Computed values

compound, space group, case, method, remark, energy of substitution [eV]
lanthanum diselenide (LaSe2), "C2/m, monoclinic", "Se-site S (next to 4 La and 1 Se), 1-in-16 replacement", r2SCAN, -, -0.28
Pt6AuIn, "P4/mmm, tetragonal", "Pt-site Ag (next to 4 Au and 8 Pt), 1-in-24 replacement", PET-OMat-S (machine-learned potential), -, 0.08
silver aluminum telluride (AgAlTe2), "I-42d, tetragonal", "Al-site P, 1-in-8 replacement", WC, doubtful: it includes the strain energy of another functional's geometry, 2.53
anti-CdI2-type dititanium oxide, -, "Ti-site Al, 1-in-18 replacement", r2SCAN, -, 0.94
Nb3MoAl2C2, "P3m1, trigonal", "Nb-site vanadium (site 1 of 3), 1-in-12 replacement", HSE06, -, 0.31
Ga2Al3BAs6, "Cm, monoclinic", "Al-site Cd (site 3 of 3), 1-in-18 replacement", optPBE-vdW, doubtful: it includes the strain energy of another functional's geometry, 1.44
cubic strontium titanate, -, "Ti-site Lu, 1-in-8 replacement", PET-OMAD-S+D3(BJ) (machine-learned potential), -, 4.13
Ga7P4Sb3, "Cm, monoclinic", "Sb-site Si (site 1 of 3), 1-in-9 replacement", r2SCAN+rVV10+SOC, doubtful: it includes the strain energy of another functional's geometry, 0.21